Computed values

C-doped InSb (F-43m, 2.3×10²⁰ cm⁻³, 1.56% of In sites substituted), neutral impurity centers of point symmetry -43m, periodically repeated, lattice vectors from the r2SCAN+rVV10 pristine crystal by DFT (r2SCAN) (remark: not checked against measurements) → mean nearest-neighbor distance of C 2.347 Å, displacement of C from the lattice site 0.00 Å, mean nearest-neighbor distance of the replaced atom in the undoped host 2.824 Å
GaP (F-43m) with C on 6.25% of the Ga sites (1.5×10²¹ cm⁻³), periodic array of neutral dopants, at the undoped r2SCAN lattice, site symmetry -43m by DFT (r2SCAN) (remark: not checked against measurements) → mean nearest-neighbor distance of C 2.035 Å, displacement of C from the lattice site 0.00 Å, mean nearest-neighbor distance of the replaced atom in the undoped host 2.361 Å